Relaxed structures from a DFT study of one CO2 molecule on free-standing monolayer h-BN with a 13-atom hole (the three rings about one B) whose 9 rim atoms each carry one H

They can include metastable forms, forms that only their symmetry keeps from distorting, and reference structures, such as a clean host or a free molecule. Many lattices were held, and may come from another functional. Learned potentials proposed many of the starting structures, and made any amorphous part.

A sheet (41 B, 1 C, 9 H, 42 N and 2 O atoms), relaxed in r2SCAN+rVV10:
95
Lattice="14.9898 8.6544 0 -14.9898 8.6544 0 0 0 14" pbc="T T F"
H -1.271 2.676 5.344
H 1.236 2.658 5.49
N -1.267 3.671 5.505
N 1.232 3.661 5.593
B -0.016 4.35 5.613
B -2.517 4.33 5.696
N -3.771 3.599 5.774
B 2.481 4.323 5.776
N -2.518 5.768 5.833
N -0.017 5.782 5.79
H 12.235 10.23 5.771
B 11.197 10.828 5.826
H 2.718 1.571 5.929
N 3.735 3.594 5.878
B -5.019 4.324 5.892
N -5.015 5.763 5.939
N 2.484 5.765 5.873
B -3.765 6.484 5.933
B -1.267 6.491 5.868
B 1.234 6.489 5.887
B 3.755 2.169 5.958
N 6.228 3.596 6.031
B 4.984 4.321 5.96
N 4.981 5.761 5.97
B -6.262 6.482 6.024
B 3.731 6.482 5.957
B 6.229 6.481 6.021
N -3.765 7.924 6.024
N -1.267 7.927 5.998
N 1.234 7.926 6.008
N 3.732 7.923 6.026
N 6.231 7.923 6.034
B 7.481 8.643 6.038
B 9.983 8.643 6.048
N 7.48 10.087 6.031
N 9.981 10.094 5.951
B 8.724 10.811 5.979
N 8.728 12.252 5.964
B 7.478 12.972 6.046
B 7.478 4.318 6.072
N -7.508 5.759 6.067
N 7.475 5.759 6.059
B -8.756 6.479 6.141
B 8.725 6.48 6.093
N -8.759 7.924 6.134
N -6.263 7.924 6.065
N 8.728 7.924 6.056
N 11.189 7.897 6.143
H 12.063 8.398 6.141
B -7.513 8.643 6.099
B -5.014 8.644 6.072
B -2.516 8.644 6.059
B -0.016 8.642 6.059
B 2.484 8.643 6.064
B 4.982 8.644 6.053
N -10.015 10.094 6.076
N -7.513 10.087 6.101
N -5.014 10.085 6.124
N 4.982 10.085 6.101
B -8.758 10.81 6.069
B -6.264 10.806 6.118
B 6.231 10.806 6.078
N -6.266 12.247 6.123
N 6.234 12.247 6.104
N 9.964 5.752 6.159
B 11.214 6.474 6.2
B -10.014 8.642 6.168
N -2.516 10.083 6.153
N -0.016 10.081 6.176
N 2.484 10.082 6.159
B -3.766 10.806 6.168
B -1.267 10.797 6.214
B 1.235 10.796 6.223
B 3.734 10.805 6.167
N -3.767 12.245 6.215
N 3.736 12.243 6.235
B -5.017 12.968 6.169
B 4.986 12.966 6.188
N 4.996 14.405 6.214
N -11.217 7.895 6.288
H -12.09 8.398 6.325
N -1.262 12.24 6.31
N 1.231 12.238 6.333
B -2.518 12.97 6.278
B 2.488 12.967 6.327
N -2.562 14.391 6.286
H -1.689 14.894 6.319
B 3.748 15.126 6.303
B -0.016 12.927 6.391
N 2.534 14.387 6.388
H 1.663 14.889 6.448
H -0.017 14.118 6.51
O -0.152 0.983 7.017
C -0.472 1.762 7.833
O -0.792 2.522 8.656

A sheet (41 B, 1 C, 9 H, 42 N and 2 O atoms), relaxed in r2SCAN+rVV10:
95
Lattice="14.9898 8.6544 0 -14.9898 8.6544 0 0 0 14" pbc="T T F"
H 1.652 14.891 5.35
H -12.088 8.417 5.406
N -11.225 7.912 5.533
N 2.518 14.398 5.496
B 3.734 15.14 5.579
B -10.028 8.663 5.723
B 2.466 12.986 5.688
N -8.779 7.944 5.831
N -10.034 10.113 5.822
N 1.206 12.265 5.772
N 3.711 12.265 5.816
B -0.039 12.96 5.823
B 4.963 12.987 5.844
H -0.038 14.156 5.766
N 4.975 14.424 5.759
H 2.696 1.589 5.867
B 3.732 2.189 5.903
B -8.777 6.499 5.851
B -7.534 8.665 5.921
N -7.535 10.109 5.931
N 2.458 10.106 5.931
B -8.78 10.831 5.914
B 1.21 10.822 5.89
B 3.708 10.828 5.918
N -1.282 12.272 5.947
N 3.709 3.609 6.031
N 6.204 3.616 5.989
B 4.958 4.34 6.029
B 7.453 4.339 6.036
N -7.532 5.781 5.976
B -6.287 6.505 6.036
N -6.287 7.946 5.997
N 3.706 7.944 6.046
B -5.038 8.668 6.032
B -0.041 8.666 6.044
B 2.458 8.666 6.014
B 4.954 8.665 6.048
N -5.037 10.11 6.011
N -2.539 10.11 6.026
N -0.04 10.108 5.966
N 4.955 10.107 6.002
B -6.287 10.829 5.989
B -3.789 10.832 6.022
B -1.29 10.826 5.978
B 6.203 10.829 6.033
N -6.29 12.27 6.027
N -3.788 12.272 6.037
N 6.207 12.269 5.973
B -2.538 12.999 6.035
B 7.452 12.995 6.031
B 2.453 4.335 6.135
N -5.041 5.786 6.134
N 2.458 5.781 6.112
N 4.954 5.779 6.068
N 7.448 5.779 6.088
N 9.938 5.774 6.127
B 1.208 6.507 6.129
B 3.704 6.501 6.075
B 6.202 6.502 6.085
B 8.697 6.5 6.135
N -3.79 7.948 6.088
N 1.209 7.949 6.061
N 6.202 7.944 6.095
N -1.291 7.951 6.101
B -2.54 8.669 6.072
B 7.451 8.665 6.136
N 7.449 10.109 6.123
N 8.698 12.275 6.147
B -5.041 12.991 6.065
N -2.582 14.417 6.126
H -1.71 14.922 6.135
B -5.047 4.347 6.197
N -2.543 5.789 6.222
N -0.042 5.799 6.202
B -3.79 6.507 6.151
B -1.292 6.51 6.179
B 11.188 6.495 6.174
N 8.696 7.945 6.181
B 9.948 8.664 6.247
B 8.692 10.834 6.184
H 1.203 2.659 6.284
N -3.801 3.622 6.308
N 1.205 3.667 6.258
B -2.54 4.346 6.306
B -0.041 4.357 6.281
N 11.157 7.915 6.258
H 12.029 8.42 6.293
N 9.944 10.117 6.279
H -1.289 2.67 6.416
N -1.288 3.676 6.363
B 11.162 10.852 6.362
H 12.193 10.256 6.482
O 0.799 16.788 6.955
C 1.452 16.303 7.799
O 2.09 15.827 8.65

A sheet (41 B, 1 C, 9 H, 42 N and 2 O atoms), relaxed in r2SCAN+rVV10:
95
Lattice="14.9898 8.6544 0 -14.9898 8.6544 0 0 0 14" pbc="T T F"
O 12.67 7.521 5.358
C 13.402 7.857 6.2
O 14.15 8.203 7.034
H 2.782 1.623 7.548
H -12.038 8.439 7.638
B 3.815 2.218 7.663
H 1.275 2.685 7.704
N 3.787 3.641 7.736
N 1.274 3.692 7.743
N -11.167 7.935 7.686
B -9.959 8.684 7.732
N -9.956 10.137 7.722
B 0.029 4.375 7.825
B 2.527 4.364 7.762
B 5.034 4.367 7.831
N -9.95 5.794 7.84
N 2.53 5.808 7.829
B -11.199 6.514 7.77
N -8.708 7.965 7.812
B -8.704 10.854 7.826
N 2.57 14.435 7.801
H 1.698 14.941 7.78
H -1.214 2.677 7.858
N 6.279 3.641 7.869
N -1.216 3.685 7.869
N -7.461 5.8 7.923
N 0.029 5.818 7.878
N 5.028 5.806 7.889
B -8.709 6.521 7.854
B -6.215 6.522 7.946
B -1.221 6.527 7.941
B 1.279 6.529 7.875
B 3.777 6.526 7.878
N -6.215 7.965 7.932
N 1.279 7.971 7.927
N 3.777 7.968 7.924
B -7.463 8.686 7.874
B 2.528 8.689 7.936
N -7.461 10.13 7.887
N 3.776 12.292 7.928
B 2.526 13.019 7.914
B 5.029 13.012 7.908
N -6.218 3.637 8.048
B -7.467 4.359 7.977
B -4.972 4.361 8.032
B -2.466 4.356 7.966
B 7.526 4.361 7.983
N -4.967 5.801 7.987
N -2.47 5.801 7.968
N 7.52 5.801 8.038
B -3.717 6.522 7.987
B 6.274 6.525 7.98
N -3.718 7.964 7.999
N -1.221 7.969 7.984
N 6.274 7.967 8.013
B -4.967 8.686 7.983
B -2.47 8.686 8.022
B 0.028 8.687 7.981
B 5.025 8.688 7.971
N -4.967 10.128 8.018
N 0.028 10.13 8.035
N 2.526 10.131 7.961
N 5.024 10.13 7.978
B -6.215 10.849 7.981
B 1.277 10.847 8.004
B 6.273 10.85 8.008
B 3.776 10.853 7.957
N -6.219 12.29 8.037
N 1.27 12.294 8.012
N 6.277 12.29 7.965
N -3.723 3.631 8.056
B 7.521 8.686 8.094
N -2.471 10.127 8.083
N 7.521 10.129 8.082
B -3.72 10.849 8.094
B -1.222 10.844 8.107
B 8.765 10.852 8.12
B 0.028 12.983 8.136
H -2.712 1.612 8.229
B -3.748 2.211 8.177
N 10.003 5.791 8.247
B 8.764 6.52 8.163
N 8.765 7.965 8.19
N 10.018 10.134 8.23
N -3.723 12.287 8.183
N -1.217 12.289 8.204
B -4.975 13.008 8.16
H 0.027 14.18 8.179
B 10.012 8.683 8.313
B -2.476 13.009 8.294
B 11.243 6.507 8.424
N 11.209 7.931 8.498
N -2.528 14.421 8.478
H 12.07 8.435 8.642
H -1.66 14.916 8.608
